According to MS2, As substituting for P in KH2PO3Te (Cm) (1 in 4) (remark: doubtful: it includes the strain energy of another functional's geometry) has a substitution energy of 2.39 eV.
According to AM05, As substituting for Ge (site 2 of 2) in SnSi4C3Ge2 (Cm) (1 in 6) (remark: doubtful: it includes the strain energy of another functional's geometry) has a substitution energy of -0.02 eV.
At the r²SCAN level, a (11-20)-oriented surface of CsCd4As3 (R-3m) (9.0 Å film) shows a mean distance to the nearest neighbour of 2.781 Å, a distance between the film's outermost nuclei of 7.678 Å and a shortest distance between two atoms of 2.579 Å.
According to GGA-PBE, a (100)-oriented surface of CoNiSi (Pmn21) (3.7 Å film) has a surface energy of 2.15 J/m².
At the DFT-LDA level, AlBN2 (P-6m2) (remark: doubtful: the cell and its end members may not have kept one structure) shows an energy of mixing from BN and AlN in the P-6m2 structure of 722.8 meV/atom.
According to r²SCAN, Y2CO (R-3m) (remark: doubtful) has a density of states within about 0.2 eV of the Fermi level of 0.043 states/eV per atom.
According to optB86b-vdW, TaTi2NbO8 (Pmmm) (remark: doubtful: it includes the strain energy of another functional's geometry) has an energy of mixing from TaNb3O8 and TaTi3O8 in the Pmmm structure of -10.61 meV/atom.
According to GGA-PBEsol, a (11-20)-oriented surface of ZnSiN2 (P3m1) (9.1 Å film) has an ionization potential of 5.18 eV.